Calculated properties

bare TiN(100) slab, reaction Mo(PhEt)2 → C16H19Mo* + H* (by C-H scission, on the surface's metal atoms; Mo(PhEt)2 = bis(ethylbenzene)molybdenum) at a full inhibitor layer of bis(dimethylamino)dimethylsilane (bound by SiMe2(NMe2)2 → SiC4H12N* + C2H6N*; 1.1 per nm²), less one molecule per cell,, 1.78 nm² cell, gas at 10 Pa | transition-state theory on r2SCAN+rVV10 (remark: not checked against measurements; a structure isn't fully relaxed; from a constrained structure, not a true saddle; with estimated vibrations) | log₁₀ of the net reaction rate per surface site (s⁻¹) at 150 °C, side reactions ignored -2.3 | log₁₀ of the net reaction rate per surface site (s⁻¹) at 250 °C, side reactions ignored -2.2 | log₁₀ of the net reaction rate per surface site (s⁻¹) at 350 °C, side reactions ignored -2.1
cleavage of SiHCH2CHCH2* into CH2CHCH2* and SiH* on δ-Ni2Si(100) terminated by Ni (axis convention b < a < c) | r2SCAN+rVV10//rev-vdW-DF2 (remark: not checked against measurements) | energy of reaction with all species adsorbed separately 0.00 eV
gaseous B(OiPr)3, name: triisopropoxyborane | B2GP-PLYP-D3(BJ)//ωB97X-D3(BJ) (remark: not checked against measurements) | VIE 9.91 eV | IP_ad (cation rearranges during geometry optimization) 8.77 eV
bare Al(111), C atom (bonded to 3 H and Si; one of 3 alike) of intact adsorbed SiMe3(NMe2), coverage 0.91 per nm² | r2SCAN+rVV10 | C–H bond length 1.09 Å | C–Si bond length 1.86 Å | vertical position with respect to the top non-H surface atom prior to adsorption 3.8 Å
reaction cyclo[CCCHCHCH]* → CCHCHCHC* on Mo(110) precovered with 10.7 O per nm², 1.12 nm² cell | harmonic transition-state theory on optB88-vdW//rev-vdW-DF2 (remark: the same calculation in rev-vdW-DF2 missed its lab check on clean surfaces' barriers; the layer has a lower arrangement that the search missed; the barrier may be far too high, as the path may not begin at the reactant's lowest pose; the layer rearranges into a higher form than its reference, and a lower one may exist) | log10 k_fwd (s⁻¹) at 200 °C 2.9 | log10 k_fwd (s⁻¹) at 300 °C 4.7 | log10 k_fwd (s⁻¹) at 400 °C 5.9
AlMe3 adsorbed on dried amorphous SiO2, with strained, exposed Si and 1.4 free OH per nm², coverage 0.69 per nm², intact | rev-vdW-DF2//r2SCAN+rVV10 (remark: the same calculation in r2SCAN+rVV10 missed its lab check; partly dissociated, with a bond stretched by over 18%; one small patch, and a learned potential made the glass; the surface is metastable, as it has a lower form; at best metastable, as a reacted form is lower in r2SCAN+rVV10) | adsorption energy with respect to half a free trimethylaluminium dimer -0.90 eV
4H-SiC (P6_3mc, #186), manganese atom occupying a silicon lattice site, 4H polytype, charge 0, spin 3/2, on the hexagonal site of Si, about C3v symmetry, nucleus: C with 3 Si at 1.87 to 1.89 Å and 1 Mn at 1.97 Å, 1.97 Å from the atom with the most spin, mean of 3 alike | HSE06 hybrid DFT (remark: may be spin-contaminated) | isotropic ¹³C hyperfine coupling constant -21.4 MHz | axial component b of the carbon-13 hyperfine tensor (A∥ = a + 2b) -4.54 MHz | site spin magnetisation (Voronoi-cell integration) -0.168 electrons | atomic s spin population ρ_s (PAW sphere) -0.013 electrons | N_p↑ − N_p↓ in the atom's PAW sphere -0.113 electrons
AlCp adsorbed on Al-terminated θ-CuAl2(001) | detailed balance with unit sticking on optB88-vdW//rev-vdW-DF2 (remark: the same calculation in rev-vdW-DF2 missed its lab check on binding energies) | log₁₀ of the desorption rate coefficient in s⁻¹ at 200 °C 3.0 | log₁₀ of the desorption rate coefficient in s⁻¹ at 300 °C 5.2 | log₁₀ of the desorption rate coefficient in s⁻¹ at 400 °C 6.7
the gas-phase dissociative electron attachment e⁻ + TeCl3 → TeCl2 + Cl⁻ | CCSD(T)//ωB97X-D3(BJ) (remark: not checked against measurements) | thermodynamic threshold (T = 0 K) -2.03 eV
amorphous In-Ga-Zn-O (In:Ga:Zn = 10:1:1), O atom (bonded to 3 In and 1 Zn; 3.98 Å from the defect) at an O vacancy holding two H (charge 0; as two H on metals; the missing O was bonded to 3 In and 1 Zn; nearest metals In at 2.1 Å, In at 2.2 Å, Zn at 2.3 Å, In at 3.1 Å and In at 3.2 Å) | r2SCAN meta-GGA (remark: such values missed their lab check; a learned potential made the glass; the sign means little, as η is near 1) | ¹⁷O quadrupolar coupling constant C_Q -1.44 MHz | EFG tensor asymmetry 0.90
amorphous HfO2 film surface with an areal OH density of 6.7/nm², tetrakis(dimethylamido)hafnium adsorbed on a full inhibitor layer of 3-hexyne (bound by hexyne + H* → C6H11*; 2.5 per nm²), less one molecule per cell,, 1.19 nm² cell, gas at 10 Pa | transition-state theory on optB88-vdW//r2SCAN+rVV10 (remark: not checked against measurements; one patch of a glass that a learned potential made; with estimated vibrations) | log10 of the fractional coverage of physisorbed or chemisorbed intact molecules in equilibrium with the gas at 250 °C, not counting reactions -3.5
amorphous In-Ga-Zn-O (In:Ga:Zn = 1:1:2), O atom (bonded to 1 In, 1 Ga and 2 Zn; to 1 In, 1 Ga and 1 Zn without the defect; 3.74 Å from the defect) at an O vacancy holding two H (charge 0; as two H on metals; the missing O was bonded to 2 In and 2 Zn; nearest metals Zn at 2.1 Å, Zn at 2.2 Å, In at 2.2 Å, In at 2.5 Å and Zn at 3.5 Å) | r2SCAN meta-GGA (remark: such values missed their lab check; a learned potential made the glass; the sign means little, as η is near 1) | ¹⁷O quadrupolar coupling constant C_Q 2.67 MHz | EFG tensor asymmetry 0.96
isolated neutral Ti–Te atom pair, lowest electronic state found, spin-unrestricted | scalar-relativistic r2SCAN | net unpaired electron count at an internuclear distance of 1.3 Å 4 | net unpaired electron count at an internuclear distance of 1.4 Å 4 | net unpaired electron count at an internuclear distance of 1.5 Å 2 | net unpaired electron count at an internuclear distance of 1.6 Å 2 | net unpaired electron count at an internuclear distance of 1.8 Å 2 | net unpaired electron count at an internuclear distance of 2 Å 2
Ir (Fm-3m, #225), self-supporting film (orientation (110), thickness 1.09 nm), 8 atomic layers, with 9.5 O atoms/nm² adsorbed in an ordered layer on the top face, 300 K, current along [1-10] | r2SCAN meta-GGA (remark: not checked against measurements) | ballistic Landauer conductance per unit width at μ − E_F = -0.2 eV 17.2 G₀/nm | ballistic Landauer conductance per unit width at μ − E_F = -0.1 eV 19.2 G₀/nm | ballistic Landauer conductance per unit width at μ − E_F = +0.1 eV 18.3 G₀/nm | ballistic Landauer conductance per unit width at μ − E_F = +0.2 eV 18.9 G₀/nm
Ga_Ni defect 0.7 Å beneath the Si-terminated (111) surface of NiSi2, Ga relaxes off the site | rev-vdW-DF2 | Ga height above the topmost atoms of the clean surface 0.94 Å | off-site displacement of Ga 1.66 Å | minimum Ga–Si interatomic distance 2.48 Å | q_Bader(Ga) 0.24 e | greatest distance moved by a host atom 0.16 Å
amorphous HfO2 film on amorphous SiO2, Si atom (bonded to 3 O at 1.73 to 1.74 Å; 1.8 Å from the defect's centre; 3.2 Å into the amorphous SiO2 from the interface) at an O vacancy (charge -2; 3.1 Å into the amorphous SiO2 from the interface) in a stack | HSE06 ΔSCF (remark: atoms' shifts narrowly missed their lab check; one small model of the interface; the frozen core made Si's shifts 12% too large in test molecules; not converged with the cell's size) | Si 2p chemical shift relative to the same atom in the absence of the defect -4.19 eV
the Σ3 (22-1)/(001)[1-10] asymmetric tilt grain boundary in CsCl-type IrAl | r2SCAN + Landauer transport (remark: this method missed its lab check on pure metals' clean boundaries; may not be converged) | RA 9.60 fΩ m² | average electron reflection coefficient, incident from the (22-1) grain 74.6 % | average electron reflection coefficient, incident from the (001) grain 75.9 % | Landauer–Büttiker conductance per unit area 0.07839 ×10¹⁵ S/m²
a-Si3N4 with 4.3 NH2/nm² and 4.3 NH/nm², reaction N-H* + HfCl4 → N-HfCl3* + HCl at a full inhibitor layer of acetylacetone (enol) (bound by Hacac + NH2* → C5H7O2* + NH3; 3.4 per nm²), 1.16 nm² cell, gas at 10 Pa | transition-state theory on rev-vdW-DF2//r2SCAN+rVV10 (remark: not checked against measurements; an unconfirmed saddle; its edge-sharing tetrahedra may be unusually reactive; one patch of a glass that a learned potential made; the slab has a lower form; with estimated vibrations) | activation energy of the reaction from the adsorbed state, from the local Arrhenius slope at 250 °C 3.10 eV | base-10 logarithm of the unimolecular rate constant from the adsorbed state in s⁻¹ at 250 °C -16.8 | log10 of the reaction probability at 250 °C -23.1
hydroxylated β-Ga2O3 substrate, (010) face, OH site density 5.8 nm^-2 (terminal) and 5.8 nm^-2 (bridging), reaction O-H* + (O)2GaEt* → (O)3Ga* + C2H6 (later ligand exchange; following O-H* + GaEt3 → O-GaEt2* + C2H6 and then O-H* + O-GaEt2* → (O)2GaEt* + C2H6; the grafted Ga is bonded to two O and two OH of the surface), 1.37 nm² cell | ωB97M-V//r2SCAN+rVV10 (remark: r2SCAN+rVV10 missed its lab check on barriers) | activation energy barrier (E_a) 1.71 eV | E_a,rev (from adsorbed products) 1.43 eV
non-crystalline Al2O3, reaction Al-O + NH3 → Al-NH2 + H-O of one molecule with one Al-O bond, at one 1.83 Å bond picked for a low transition state, with the attacked Al bonded to 5 O, and the leaving O to 3 Al at angles of 118° and 148° to the bond | r2SCAN on r2SCAN+rVV10 geometries (remark: barely checked against measurements; a learned potential made the glass; other bonds change too; probably about 0.2 eV too low, to judge by coupled cluster on molecules; the search is unsure in glasses with a metal) | reaction barrier measured from the molecule's most stable state beside the bond 0.82 eV
Ru(0001) slab with an ordered (2×2) overlayer of O adatoms in threefold hcp positions (¼ monolayer), N atom (bonded to H and 2 Si) of intact adsorbed SiMe3(NHSiMe3), coverage 0.99 per nm² | r2SCAN on r2SCAN+rVV10 geometries | N Bader charge (ground state) -1.96 e | atoms-in-molecules (AIM) charge on N with the core vacancy present and its charge counted -1.56 e | Bader electrons gained by the adsorbate upon core-hole creation (overestimates the charge transfer) 0.33
amorphous In-Ga-Zn-O (In:Ga:Zn = 4:2:3), Zn atom (bonded to 4 O at 1.95 to 2.08 Å), defect-free, quenched sample 2 | LAK on r2SCAN geometries (remark: such values missed their lab check; a learned potential made the glass) | zinc-67 quadrupolar coupling C_Q -16.8 MHz
antiparallel SnS2-on-ZrS2 bilayer along the AbC AcB → AbC BaC sliding path, sites lettered from the bottom, anions in capitals, strained to a common lattice | rev-vdW-DF2 (remark: not checked against measurements) | lattice constant 3.667 Å | change in the vacuum-to-vacuum electric potential difference, top minus bottom -80.7 mV | switchable out-of-plane polarization P_2D (half the absolute change in dipole per area) 0.357 pC/m
Si(100)-(2×1), with one OH and one H on each dimer, and every OH on the same side of the row, etch step (*Si)2(*SiH)Si(OH) + HBr(g) → (*Si)2(*SiH)SiBr + H2O(g) (HBr replacing OH), 1.18 nm² cell | ωB97M-V//r2SCAN+rVV10 with a CCSD(T) cluster correction (remark: not checked against measurements) | pre-reaction adsorption energy, negative for a bound state -0.37 eV | ΔE_r from isolated reactants to desorbed products -0.29 eV | reaction energy to the adsorbed products, referenced to the separated reactants, excluding desorption -0.66 eV | energy change on desorption of the gaseous product 0.37 eV